## Zr5Pb3S (P63/mcm), dilute Ca solute
DFT-r2SCAN results
remark: it replaces Zr
enthalpy of solution at saturation: 0.41 eV
volume change: 7.9 Å³ per solute atom

## ZrSn2 (Fddd), dilute Al solute
DFT-r2SCAN results
remark: it replaces Sn
enthalpy of solution at saturation: 0.43 eV
volume change: -5.6 Å³ per solute atom

## ThCr2Si2-type SmIr₂Si₂, dilute Y solute
DFT-r2SCAN results
remark: it replaces Sm
enthalpy of solution at saturation: 0.01 eV
volume change: -1.5 Å³ per solute atom

## hexagonal Mn₃Sn (P6₃/mmc), dilute Ba solute
DFT-r2SCAN results
remark: it replaces Mn
enthalpy of solution at saturation: 4.71 eV
volume change: 34.8 Å³ per solute atom

## B20 MnSi (P2₁3), dilute P solute
DFT-r2SCAN results
remark: it replaces Si
enthalpy of solution at saturation: 0.37 eV
volume change: -1.7 Å³ per solute atom
magnetic moment of the solute atom: -0.1 Bohr magnetons

## L10 MnAl, dilute Cu solute
DFT-r2SCAN results
remark: it replaces Mn
enthalpy of solution at saturation: 0.19 eV
volume change: -2.2 Å³ per solute atom

## La1 Ni1 Sn1 (Pnma), dilute Cu solute
DFT-r2SCAN results
remark: it replaces Ni
enthalpy of solution at saturation: 0.15 eV
volume change: 3.6 Å³ per solute atom

## Si3 W5 (I4/mcm), dilute Nb solute
DFT-r2SCAN results
remark: it replaces W
enthalpy of solution at saturation: -0.15 eV
volume change: 2.3 Å³ per solute atom

## rhombohedral B₁₃C₂, dilute Te solute
DFT-r2SCAN results
remark: it replaces B
enthalpy of solution at saturation: 2.70 eV
volume change: 15.1 Å³ per solute atom

## ScGe (Cmcm), dilute Cu solute
DFT-r2SCAN results
remark: it replaces Ge
enthalpy of solution at saturation: 0.88 eV
volume change: -0.8 Å³ per solute atom

## Ge3 La2 Zn6 (P-62m), dilute Hf solute
DFT-r2SCAN results
remark: it replaces La
enthalpy of solution at saturation: 1.67 eV
volume change: -15.6 Å³ per solute atom

## B82-Zr2Al (P63/mmc), dilute Mn solute
DFT-r2SCAN results
remark: it replaces Al
enthalpy of solution at saturation: 0.53 eV
volume change: 0.8 Å³ per solute atom
magnetic moment of the solute atom: 3.8 Bohr magnetons

## NiPdGe (P4/nmm), dilute Ir solute
DFT-r2SCAN results
remark: it replaces Pd
enthalpy of solution at saturation: -0.13 eV
volume change: -1.8 Å³ per solute atom

## B1 Pd3 (Pnma), dilute Si solute
DFT-r2SCAN results
remark: it replaces B
enthalpy of solution at saturation: 0.42 eV
volume change: 7.2 Å³ per solute atom

## epsilon-Cu3Sn (Pmmn), dilute Hf solute
DFT-r2SCAN results
remark: it replaces Sn
enthalpy of solution at saturation: 0.75 eV
volume change: -0.1 Å³ per solute atom

## Ti₅Al₂C₃ MAX phase, dilute Ir solute
DFT-r2SCAN results
remark: it replaces Al
enthalpy of solution at saturation: 1.68 eV
volume change: -4.0 Å³ per solute atom